DFT results

hydrogen interstitial in a-Ga2O3, sample #3, 180 atoms by HSE06 (relaxed in HSE06) + transition-state theory with r2SCAN prefactors (remark: a learned potential made the glass; the activation energy is too high, to judge by measurements) → effective activation energy of defect diffusion, charge state +1, 100 to 400 °C 0.88 eV, log10 of the diffusion pre-exponential factor D0 in cm²/s, charge state +1, 100 to 400 °C -2.4
H_i in a-In-Hf-O (In:Hf = 5:1), sample #3, 155 atoms by r2SCAN + transition-state theory (remark: a learned potential made the glass; the activation energy is too high, to judge by measurements on In-Ga-Zn oxides) → effective activation energy of defect diffusion, charge state +1, 100 to 400 °C 1.12 eV, log10 of the diffusion pre-exponential factor D0 in cm²/s, charge state +1, 100 to 400 °C -1.7
H_i in a-In-Sn-Zn-O (In:Sn:Zn = 1:1:1), sample #3, 150 atoms by r2SCAN + transition-state theory (remark: a learned potential made the glass; the activation energy is too high, to judge by measurements on In-Ga-Zn oxides) → effective activation energy of defect diffusion, charge state +1, 100 to 400 °C 0.94 eV, log10 of the diffusion pre-exponential factor D0 in cm²/s, charge state +1, 100 to 400 °C -3.2
H_i in a-In-Hf-Zn-O (In:Hf:Zn = 3:1:2), sample #6, 145 atoms by HISS + transition-state theory with r2SCAN prefactors (remark: a learned potential made the glass; the activation energy is too high, to judge by measurements on In-Ga-Zn oxides; corrected for the glass's own relaxation) → effective activation energy of defect diffusion, charge state +1, 100 to 400 °C 1.72 eV, log10 of the diffusion pre-exponential factor D0 in cm²/s, charge state +1, 100 to 400 °C -1.0